Task: estimate the LC-ωPBE-D3(BJ)/SMD//B3LYP-D4 result for the aqueous cleavage of the Si-O bond of Si(CH3)3-OSiH3 (a cluster model of a low-k organosilicate) by H3PO4 with H3O⁺ (3 further explicit waters, etchant at 1 mol/L, its parts already together, direct path with no adduct) (remark: this method missed its lab check).
Answer: ΔG of the reactant complex vs. separated reactants (25 °C) 19.6 kJ mol⁻¹, Gibbs energy at 25 °C of the activated complex (forming Si···O, breaking Si···O, transfer of 2 H) minus that of the isolated reactants 85.1 kJ mol⁻¹ and G_rel of the product complex (25 °C, reference: infinitely separated reactants) 15.1 kJ mol⁻¹

Task: estimate the HSE06 on r2SCAN+rVV10 geometries result for Hf₀.₅Zr₀.₅O₂:Ge (9.38 cat%) in the monoclinic P21/c phase (σ = 0, single SQS configuration, Zr₁₅Hf₁₄Ge₃O₆₄) (remark: not checked against measurements).
Answer: calculated bandgap (counting any defect levels) 5.4 eV